CrAl3Cd2S8 in R-3m by HSE06 -> calculated width of the largest electronic gap close to EF 2.426 eV, calculated occupied-unoccupied gap 2.426 eV, maximum spin magnetic moment on a single atom 2.858 μ_B
KPb2 in Fd-3m, neutral Pb interstitial, 24-atom cell by PBEsol+D3(BJ) (remark: doubtful) -> DOS within ~0.4 eV of EF 0.384 states/eV per atom
VAlSe4 in P2/m, 2D form, 1-layer slab by LDA (remark: doubtful) -> DOS within ~0.2 eV of EF 0.421 states/eV per atom
Zr2S2SeTe in Pm, 2D form, 2-layer by PBE+D3(BJ) -> average nearest-neighbour interatomic distance 2.629 Å, out-of-plane distance between the outermost atoms 9.471 Å, average layer-to-layer distance 6.139 Å
Ta3Ge4Si2 (001) in C222, 20.0 Å thick by PBE (remark: doubtful: it includes the strain energy of another functional's geometry) -> surface formation energy 1.7 J m-2
Al5PAs2Sb2 in Cm, Sn substituting for Sb (site 1 of 2), 1 in 6 by PBE (remark: doubtful) -> total magnetization of the cell 0.332 μ_B, maximum spin magnetic moment on a single atom 0.029 μ_B
MoGeSi in I4mm, (110) surface, 6.9 Å film by PBEsol -> work function 4.3 eV
Mg3P2 in P-3m1, point defect V_Mg⁰ (4-fold site), 30-atom host supercell by r2SCAN -> mean outward NN displacement Δr around the defect 0.096 Å, largest displacement magnitude among host-lattice atoms 0.310 Å